YMg4Pt (Pmma) by DFT-r2SCAN -> reflectivity (450 nm) 61 %, reflectivity (550 nm) 66 %, reflectivity (633 nm) 67 %, reflectivity (650 nm) 68 %
Y2PdSn6 (Cmmm) by DFT-r2SCAN -> reflectivity (450 nm) 56 %, reflectivity (550 nm) 59 %, reflectivity (633 nm) 63 %, reflectivity (650 nm) 64 %
Y2ZnTe (R-3m, rhombohedral) by r²SCAN+rVV10 -> reflectivity (450 nm) 33 %, reflectivity (550 nm) 30 %, reflectivity (633 nm) 43 %, reflectivity (650 nm) 44 %
TaAgZn2 (P4/mmm) by DFT-r2SCAN -> reflectivity (450 nm) 43 %, reflectivity (550 nm) 51 %, reflectivity (633 nm) 54 %, reflectivity (650 nm) 55 %